Simulation summary

chalcopyrite AgGaTe2, +1.5% biaxial strain in the (001) plane by DFT-HSE06 => electron band mass 0.10 m0
CuIn5 (#65) by DFT-r2SCAN => E_f 0.13 eV atom⁻¹
Ba4Co2AuZn (#187), on the lattice of Ba4Rh2AuZn by DFT-HSE06 => calculated band gap 0.00 eV
CClN (#160) by SevenNet-0+D3(BJ) (machine-learned potential) => lowest q = 0 optical phonon frequency ν_opt (minus sign if imaginary) 97.55 cm⁻¹
Mg4LaAl3 (P4/mmm), on the lattice of Mg4LaGa3 by vdW-DF-C09 => calculated band gap 0.00 eV
YMnPtP2 (#119) by MACE-MPA-0 (machine-learned potential) => lowest q = 0 optical phonon frequency ν_opt (minus sign if imaginary) 80.94 cm⁻¹
TiIrCo4 (F-43m) by PBEsol+DMFT => largest long-lived d-shell local moment in the paramagnetic state 0.600 Bohr magnetons, maximum short-time (τ = 0) d-shell moment 1.605 Bohr magnetons, mass enhancement factor 1.798
SiSn (I-4), -1.6% biaxial strain in the (001) plane by DFT-PBEsol => cell volume per atom 26.1 Å^3/atom
Mg3ZnS4 (#215) by DFT-r2SCAN => cell volume per atom 21.8 Å^3/atom
K2MgI4 (#65) by DFT-PBEsol => E_f -1.47 eV atom⁻¹
TiPtAg2 (#11) by DFT-PBEsol => cell volume per atom 15.9 Å^3/atom
Mn4VFeSn2N2 (#139), on the lattice of Mn4VFeGe2N2 by DFT-PBEsol (remark: doubtful) => electronic density of states near the Fermi level (within about 0.2 eV) 0.692 states/eV per atom, degree of spin polarisation around EF -8.29 %, largest on-site spin moment 1.009 Bohr magnetons
CaGe2P2 (#166), +1.6% biaxial strain in the (0001) plane, other dimensions held by DFT-r2SCAN => average nearest-neighbour interatomic distance 2.607 angstrom, min. Ca–1NN distance 2.932 angstrom, longest Ca–X distance (X = first-shell neighbor) 2.932 angstrom
Nb6AlSnC2 (#225) by WC (remark: doubtful: it includes the strain energy of another functional's geometry) => E_f -0.21 eV atom⁻¹
Ti3TaC3 (Cmcm) by PBEsol+DMFT => largest long-lived d-shell local moment in the paramagnetic state 0.032 Bohr magnetons, maximum short-time (τ = 0) d-shell moment 1.525 Bohr magnetons, mass enhancement factor 1.051
Rb2AgBiBr6 (#225), +1% uniaxial strain along [111] by DFT-r2SCAN => strain-induced change in total energy 0.187 meV/atom, σ_uniaxial (tensile > 0) 0.181 GPa